With PET-OMAD-S (machine-learned potential), we obtain for Ta4Mo2ZnGa3 (Amm2) a formation energy of -0.2 eV per atom.
With vdW-DF2, we obtain for Co2PtNi2Al5 (P4/mmm) (remark: doubtful: it includes the strain energy of another functional's geometry) a formation energy of -0.6 eV per atom.
Calculations on Ag4In (R-3m) with mBEEF (remark: doubtful: it includes the strain energy of another functional's geometry) yield a formation energy of 0.0 eV per atom.
With DFT-r2SCAN, we obtain for NpAsS (P4/nmm) a formation energy of -1.6 eV per atom.
Calculations on CaMg3Zn (P21/m) with r2SCAN+D3(BJ) (remark: doubtful: it includes the strain energy of another functional's geometry) yield a formation energy of -0.1 eV per atom.
Calculations on CaAl2Te4 (P4/nbm) with GAM yield a formation energy of -0.3 eV per atom.
Calculations on ThCr2Si2-type TbFe2Ge2 (I4/mmm) with PET-OMat-S (machine-learned potential) yield a formation energy of -0.5 eV per atom.
With optB88-vdW, we obtain for BaPtAl2 (R3m) (remark: doubtful: it includes the strain energy of another functional's geometry) a formation energy of -0.8 eV per atom.
Calculations on Sc2Pd3Au4 (C2/m) with DFT (LDA) (remark: doubtful: it includes the strain energy of another functional's geometry) yield a formation energy of -0.7 eV per atom.
Calculations on Ti3Re8Al (P3m1) with DFT-r2SCAN yield a formation energy of -0.2 eV per atom.
Calculations on CsCN4O2 (P-1) with DFT (LDA) (remark: doubtful: it includes the strain energy of another functional's geometry) yield a formation energy of -0.5 eV per atom.
Calculations on Y2FeGa6 (Fm-3m) with DFT-HSE06 (remark: doubtful: it includes the strain energy of another functional's geometry) yield a formation energy of -0.5 eV per atom.
With DFT-HSE06, we obtain for PbTiAlSnO6 (Pm) (remark: doubtful: it includes the strain energy of another functional's geometry) a formation energy of -2.2 eV per atom.
With DFT-HSE06, we obtain for Ba2SrReO6 (C2/m) (remark: doubtful: it includes the strain energy of another functional's geometry) a formation energy of -2.4 eV per atom.
Calculations on Ba2As (I4/mmm) with DFT-r2SCAN yield a formation energy of -1.1 eV per atom.
Calculations on Nb6Al7 (R-3m) with DFT-r2SCAN yield a formation energy of -0.4 eV per atom.
Calculations on TaTi2SnS8 (P2/m) with BEEF-vdW yield a formation energy of -1.0 eV per atom.
With r2SCAN+D3(BJ)-ATM, we obtain for ZrGeSeTe3 (Cmc21) (remark: doubtful: it includes the strain energy of another functional's geometry) a formation energy of -0.7 eV per atom.
Calculations on Sc5Bi (Cmmm) with r2SCAN+SOC (remark: doubtful: it includes the strain energy of another functional's geometry) yield a formation energy of -0.2 eV per atom.
With PET-MAD-S 1.6 (machine-learned potential), we obtain for Sr4Ca6PdIr3 (P1) a formation energy of -0.3 eV per atom.
Calculations on VCo3Se4 (P-43m) with DFT-HSE06 yield a formation energy of -0.1 eV per atom.
Calculations on HfWC (P31m) with PET-OMAD-S (machine-learned potential) yield a formation energy of -0.5 eV per atom.
Calculations on CaY2Zn2 (P4/mbm) with DFT-PBEsol yield a formation energy of -0.2 eV per atom.
With SCAN+rVV10, we obtain for Cs2KLi3Se3O12 (Imm2) (remark: doubtful: it includes the strain energy of another functional's geometry) a formation energy of -1.6 eV per atom.